[PBE] ruthenium iridium oxide Ru3IrO8 [Cmmm], vanadium substituting for Ru (site 2 of 2), sublattice concentration 1/6: N(E) within ~0.4 eV of E_F = 0.607 states/eV per atom, spin polarization near the Fermi level = 5.81 %, total spin moment m_s of the cell = 0.192 μB, maximum site-projected spin moment = 0.305 μB
[PBE] ruthenium boride Ru2B3 [P6_3/mmc], C_B defect (3-fold site), 16.7% C-doped: N(E) within ~0.4 eV of E_F = 0.491 states/eV per atom
[PW91] MgCu2-type SrAl2 [Fd-3m]: N(E) within ~0.4 eV of E_F = 0.502 states/eV per atom
[LDA] zirconium tantalum aluminum carbide Zr3Ta3Al2C4 [P-3m1], N_C defect (site 2 of 2), 25% N-doped: N(E) within ~0.4 eV of E_F = 0.347 states/eV per atom
[WC] Li-Ag-In compound Li2AgIn [F-43m], neutral In_Ag defect, 32-atom simulation cell: N(E) within ~0.4 eV of E_F = 0.317 states/eV per atom
[r²SCAN+rVV10] platinum nickel silicide PtNiSi2 [P4mm]: N(E) within ~0.4 eV of E_F = 0.257 states/eV per atom
[LDA] 2H-elemental silver, In_Ag defect, 2.78% In-doped: N(E) within ~0.4 eV of E_F = 0.310 states/eV per atom
[PBE] Zr4C3N [Pm-3m], O_C defect, sublattice concentration 1/12: N(E) within ~0.4 eV of E_F = 0.216 states/eV per atom